MACE-MPA-0 (machine-learned potential) run on Mg3SiTe [Pmmm] finished: formation energy = -0.17 eV/atom
LDA run on AgIn4 [P-6m2] finished: formation energy = 0.02 eV/atom
MACE-MPA-0 (machine-learned potential) run on hafnium niobium nitride Hf5NbN6 [P-3m1, #164] finished: formation energy = -1.69 eV/atom
r2SCAN run on BiInSTe2 [R3m, #160] (remark: doubtful: it includes the strain energy of another functional's geometry) finished: formation energy = -0.36 eV/atom
LDA run on ordered CdSe0.5Te0.5 [P-4m2, #115] finished: formation energy = -0.44 eV/atom
PBE run on erbium iron silicide ErFe10Si2 [Immm, #71] finished: formation energy = -0.25 eV/atom
PET-OMat-S (machine-learned potential) run on In4AlAs3Sb2 [Cm, #8] finished: formation energy = -0.20 eV/atom
r2SCAN run on indium selenide InSe, two-dimensional structure finished: formation energy = -0.67 eV/atom